{"formula": "GaN (0001̄) surface, 2×2, Ga adatoms, otherwise adsorbate-free", "case": "neutral Ge atom on Ga's site, 1.05 nm² surface cell", "xc": "r2SCAN+rVV10", "remark": "the polar slab has an unscreened field; the reference has a trapped carrier, so it depends on that one's depth", "mean length of the Ge atom's bonds to the host (in an adatom's place) [Å]": 2.35, "bond length averaged over all bonds from a second-atomic-layer Ge atom to the host lattice [Å]": 1.86, "mean length of the Ge atom's bonds to the host in the fourth atomic layer [Å]": 1.89, "average bond length between a Ge atom in the sixth atomic layer and its host neighbors [Å]": 1.88}